Simulation summary

harmonic transition-state theory on rev-vdW-DF2 predicts that the reaction CHCCH(CH)O* → CHCHO* + CHC* on Ir(100) (remark: this method missed its lab check on barriers) has a log10 kf(200 °C) in s⁻¹ of 6.8, a log10 kf(300 °C) in s⁻¹ of 8.0, a log10 kf(400 °C) in s⁻¹ of 8.9 and a lg(k_rev/s⁻¹) at 300 °C, site-normalised, unit coverages of 0.5.
harmonic transition-state theory on optB88-vdW//rev-vdW-DF2 gives Rh(chd)* → Rh* + chd* on Rh(100) (chd: 1,3-cyclohexadiene) (remark: the same calculation in rev-vdW-DF2 missed its lab check on barriers; the barrier may be far too high, as the path may not begin at the reactant's lowest pose; DFT didn't follow the whole path) a log10 kf(200 °C) in s⁻¹ of -3.8, a log10 kf(300 °C) in s⁻¹ of -0.7, a log10 kf(400 °C) in s⁻¹ of 1.4 and a lg(k_rev/s⁻¹) at 300 °C, site-normalised, unit coverages of -1.8.